At the rev-vdW-DF2 level, the transition state for diffusion of Cl into the Cu(111) surface (2.0 Cl atoms/nm², between its most stable site on the surface and that 2.15 to 4.3 Å deep) (remark: a whole plane shifted sideways, so it may depend on the slab's size; the saddle leads to a state with a displaced host atom) shows a height of Cl relative to the top atomic plane of the clean surface of -2.09 Å and a minimum Cl–Cu interatomic distance of 2.31 Å.